[r²SCAN with semicore states] indium gallium oxide (amorphous, 3 In per 1 Ga), O atom (bonded to 2 In and 1 Ga at 1.87 to 2.12 Å) (the lower in coupling of 2 such), quenched sample no. 1, free of defects (remark: such values missed their lab check; a learned potential made the glass): quadrupole coupling C_Q of ¹⁷O = 3.83 MHz
[r2SCAN] amorphous In-Ga-Zn-O (In:Ga:Zn = 3:1:2), O atom (bonded to 1 Ga and 3 Zn; 3.36 Å from the defect) at an O vacancy holding one H (charge +1; as H on metal; the missing O was bonded to 3 In; nearest metals In at 2.1 Å, In at 2.2 Å, In at 2.6 Å, Zn at 3.3 Å and Zn at 3.5 Å) (remark: such values missed their lab check; a learned potential made the glass): quadrupole coupling C_Q of ¹⁷O = -3.39 MHz, field-gradient asymmetry η = 0.68
[HSE06 on r²SCAN geometries] amorphous In-Ga-Zn oxide (In:Ga:Zn = 2:1:3), O atom (bonded to 2 In, 1 Ga and 1 Zn; to 1 In, 1 Ga and 2 Zn without the defect; 2.58 Å from the defect) at an O vacancy holding one H (charge +1; as H on metal; the missing O was bonded to 2 In and 2 Zn; nearest metals In at 1.9 Å, Zn at 1.9 Å, In at 2.4 Å, Zn at 2.4 Å and Zn at 3.7 Å) (remark: such values missed their lab check; a learned potential made the glass; the sign means little, as η is near 1): quadrupole coupling C_Q of ¹⁷O = 3.62 MHz
[HSE06 on r²SCAN geometries] indium zinc oxide (amorphous, 2 In per 1 Zn), O atom (bonded to 2 In and 2 Zn at 1.95 to 2.21 Å), quenched sample no. 1, free of defects (remark: such values missed their lab check; a learned potential made the glass; the sign means little, as η is near 1): quadrupole coupling C_Q of ¹⁷O = -1.32 MHz
[r2SCAN] reduced-density amorphous InGaZnO₄ (ρ = 4.75 g cm⁻³), O atom (bonded to 2 Ga and 1 Zn; 3.91 Å from the defect) at interstitial H (charge -1; as H on metal; nearest metals Ga at 1.6 Å, In at 2.6 Å, Zn at 2.7 Å, In at 3.4 Å and Ga at 3.6 Å) (remark: such values missed their lab check; a learned potential made the glass; usually not the lowest form at this charge): quadrupole coupling C_Q of ¹⁷O = -4.97 MHz, field-gradient asymmetry η = 0.89
[r2SCAN] amorphous In-Ga-Zn-O (In:Ga:Zn = 5:1:6), O atom (bonded to 1 In and 3 Zn; 3.06 Å from the defect) at an O vacancy (charge +2; the missing O was bonded to 1 In, 1 Ga and 2 Zn; nearest metals Zn at 2.0 Å, Ga at 2.1 Å, In at 2.3 Å, Zn at 2.8 Å and Zn at 3.0 Å) (remark: such values missed their lab check; a learned potential made the glass): quadrupole coupling C_Q of ¹⁷O = 1.58 MHz, field-gradient asymmetry η = 0.36
[HSE06 on r²SCAN geometries] amorphous In-Ga-Zn oxide (In:Ga:Zn = 1:3:2), O atom (bonded to 1 In, 1 Ga and 2 Zn; 2.79 Å from the defect) at an O vacancy holding one H (charge -1; as H on metal; the missing O was bonded to 1 In, 1 Ga and 1 Zn; nearest metals Zn at 1.5 Å, Ga at 1.6 Å, In at 2.4 Å, Ga at 3.1 Å and Zn at 3.3 Å) (remark: such values missed their lab check; a learned potential made the glass; the structure isn't a minimum in HSE06; metals trap two of the electrons, and in HSE06 such forms are almost never as stable as charge +1): quadrupole coupling C_Q of ¹⁷O = 1.57 MHz
[LAK on r²SCAN geometries] amorphous In-Ga-Zn-O (In:Ga:Zn = 1:3:6), O atom (bonded to 2 In, 1 Ga and 1 Zn; 2.65 Å from the defect) at an O vacancy holding one H (charge -1; as H on metal; the missing O was bonded to 2 In, 1 Ga and 1 Zn; nearest metals In at 2.0 Å, Zn at 2.0 Å, Ga at 2.5 Å, In at 2.6 Å and Zn at 3.1 Å) (remark: such values missed their lab check; a learned potential made the glass; the structure isn't a minimum in HSE06; metals trap two of the electrons, and in HSE06 such forms are almost never as stable as charge +1; includes a lasting rearrangement of the glass): quadrupole coupling C_Q of ¹⁷O = 1.54 MHz
[HSE06 on r²SCAN geometries] amorphous In-Ga-Zn-O (In:Ga:Zn = 2:1:2), O atom (bonded to 1 In, 1 Ga and 2 Zn at 1.95 to 2.18 Å), quenched sample no. 2, free of defects (remark: such values missed their lab check; a learned potential made the glass): quadrupole coupling C_Q of ¹⁷O = -2.93 MHz
[r2SCAN] amorphous In-Ga-Zn-O (In:Ga:Zn = 2:1:1), O atom (bonded to 3 In and 1 Ga at 1.86 to 2.37 Å), quenched sample no. 4, free of defects (remark: such values missed their lab check; a learned potential made the glass; the sign means little, as η is near 1): quadrupole coupling C_Q of ¹⁷O = 1.67 MHz, field-gradient asymmetry η = 0.97
[r²SCAN with semicore states] amorphous Ga-Zn oxide (Ga:Zn = 1:2), O atom (bonded to 2 Ga and 1 Zn at 1.81 to 1.99 Å) (the higher in coupling of 2 such), defect-free, quenched sample 1 (remark: such values missed their lab check; a learned potential made the glass): quadrupole coupling C_Q of ¹⁷O = 5.23 MHz
[r2SCAN] amorphous In-Ga-Zn-O (In:Ga:Zn = 4:2:3), O atom (bonded to 1 In, 1 Ga and 2 Zn at 1.96 to 2.17 Å), quenched sample no. 2, free of defects (remark: such values missed their lab check; a learned potential made the glass): quadrupole coupling C_Q of ¹⁷O = 2.27 MHz, field-gradient asymmetry η = 0.25
[r2SCAN] amorphous In-Ga-Zn-O (In:Ga:Zn = 2:3:1), O atom (bonded to 2 In and 1 Ga; 3.61 Å from the defect) at interstitial H (charge +1; as a hydroxyl; nearest metals Ga at 2.4 Å, Ga at 2.7 Å, In at 2.7 Å, Zn at 2.8 Å and Ga at 2.9 Å) (remark: such values missed their lab check; a learned potential made the glass): quadrupole coupling C_Q of ¹⁷O = 4.71 MHz, field-gradient asymmetry η = 0.37
[HSE06 on r²SCAN geometries] amorphous In-Ga-Zn-O (In:Ga:Zn = 1:4:1), O atom (bonded to 1 In and 2 Ga; 3.28 Å from the defect) at interstitial H (charge -1; as H on metal; nearest metals Ga at 1.6 Å, Ga at 2.5 Å, In at 2.7 Å, Ga at 2.9 Å and Ga at 3.4 Å) (remark: such values missed their lab check; a learned potential made the glass; usually not the lowest form at this charge): quadrupole coupling C_Q of ¹⁷O = 5.33 MHz
[HSE06 on r²SCAN geometries] amorphous In-Ga-Zn-O (In:Ga:Zn = 2:2:1), O atom (bonded to 2 In and 1 Ga; to 3 In and 1 Ga without the defect; 2.90 Å from the defect) at interstitial H (charge -1; as a hydroxyl; nearest metals Ga at 2.4 Å, Zn at 2.4 Å, Ga at 2.6 Å, In at 2.8 Å and Zn at 2.9 Å) (remark: such values missed their lab check; a learned potential made the glass; it may ionize in a larger cell; metals trap two of the electrons, and in HSE06 such forms are almost never as stable as charge +1): quadrupole coupling C_Q of ¹⁷O = 5.37 MHz
[LAK on r²SCAN geometries] amorphous In-Ga-Zn oxide (In:Ga:Zn = 1:1:4), O atom (of a hydroxyl; neighbours Zn at 2.16 Å (which has 5 O), In at 2.20 Å (6 O), In at 2.26 Å (6 O); H at 0.977 Å; 0.98 Å from the defect) at interstitial H (charge +1; as a hydroxyl; nearest metals Zn at 2.5 Å, Zn at 2.5 Å, In at 2.6 Å, Zn at 2.7 Å and In at 2.7 Å) (remark: such values missed their lab check; a learned potential made the glass; includes a lasting rearrangement of the glass): quadrupole coupling C_Q of ¹⁷O = -5.98 MHz, field-gradient asymmetry η = 0.48
[HSE06 on r²SCAN geometries] amorphous-phase Ga₂O₃, O atom (bonded to 3 Ga at 1.92 to 1.94 Å), quenched sample no. 1, free of defects (remark: such values missed their lab check; a learned potential made the glass): quadrupole coupling C_Q of ¹⁷O = 5.98 MHz
[HSE06 on r²SCAN geometries] amorphous In-Ga-Zn-O (In:Ga:Zn = 3:2:1), O atom (bonded to 3 In and 1 Ga at 1.92 to 2.32 Å), quenched sample no. 1, free of defects (remark: such values missed their lab check; a learned potential made the glass): quadrupole coupling C_Q of ¹⁷O = -1.84 MHz
[HSE06 on r²SCAN geometries] amorphous In-Ga-Zn-O (In:Ga:Zn = 1:2:1), O atom (bonded to 1 In and 2 Zn; to 1 In, 1 Ga and 2 Zn without the defect; 2.49 Å from the defect) at an O vacancy holding two H (charge +2; as one H on metal and a hydroxyl; the missing O was bonded to 2 In, 1 Ga and 1 Zn; nearest metals Zn at 2.0 Å, Ga at 2.1 Å, In at 2.5 Å, In at 2.9 Å and Ga at 3.2 Å) (remark: such values missed their lab check; a learned potential made the glass): quadrupole coupling C_Q of ¹⁷O = 5.15 MHz
[LAK on r²SCAN geometries] indium gallium oxide (amorphous, 1 In per 1 Ga), O atom (bonded to 1 In and 2 Ga; 2.71 Å from the defect) at an O vacancy holding one H (charge +1; as H on metal; the missing O was bonded to 1 In and 2 Ga; nearest metals Ga at 1.7 Å, In at 2.2 Å, Ga at 2.8 Å, In at 3.4 Å and Ga at 3.6 Å) (remark: such values missed their lab check; a learned potential made the glass; includes a lasting rearrangement of the glass): quadrupole coupling C_Q of ¹⁷O = 4.18 MHz
[LAK on r²SCAN geometries] amorphous In-Ga oxide (In:Ga = 1:2), O atom (bonded to 2 In and 1 Ga; 3.74 Å from the defect) at an O vacancy holding one H (charge -1; as H on metal; the missing O was bonded to 2 In and 1 Ga; nearest metals Ga at 1.5 Å, In at 2.0 Å, In at 2.4 Å, Ga at 3.0 Å and Ga at 3.4 Å) (remark: such values missed their lab check; a learned potential made the glass; metals trap two of the electrons, and in HSE06 such forms are almost never as stable as charge +1): quadrupole coupling C_Q of ¹⁷O = 3.42 MHz
[HSE06 on r²SCAN geometries] amorphous In-Ga-Zn oxide (In:Ga:Zn = 3:1:1), O atom (bonded to 3 In and 1 Ga; 3.32 Å from the defect) at an O vacancy (charge +2; the missing O was bonded to 3 In; nearest metals In at 2.6 Å, In at 2.6 Å, In at 2.7 Å, In at 3.1 Å and In at 3.5 Å) (remark: such values missed their lab check; a learned potential made the glass): quadrupole coupling C_Q of ¹⁷O = -1.86 MHz
[HSE06 on r²SCAN geometries] gallium zinc oxide (amorphous, 5 Ga per 1 Zn), O atom (bonded to 4 Ga; 3.27 Å from the defect) at an O vacancy (charge +2; the missing O was bonded to 2 Ga and 1 Zn; nearest metals Ga at 2.0 Å, Zn at 2.4 Å, Ga at 2.9 Å, Ga at 3.0 Å and Ga at 3.1 Å) (remark: such values missed their lab check; a learned potential made the glass; includes a lasting rearrangement of the glass): quadrupole coupling C_Q of ¹⁷O = 3.07 MHz
[r2SCAN] amorphous In-Ga-Zn oxide (In:Ga:Zn = 4:1:1), O atom (bonded to 3 In and 1 Zn at 2.05 to 2.24 Å), defect-free, quenched sample 2 (remark: such values missed their lab check; a learned potential made the glass): quadrupole coupling C_Q of ¹⁷O = 1.79 MHz, field-gradient asymmetry η = 0.33